CsSrSbBr6 in P312 by r2SCAN+rVV10 → computed bandgap 3.3 eV
LaNi2P2 in I4/mmm by DFT-r2SCAN → modulus of rigidity 49.9 GPa, elastic modulus 129 GPa, Poisson's ratio 0.29, calculated density 6.59 g/cc, bulk modulus 89.3 GPa, universal anisotropic index 3.2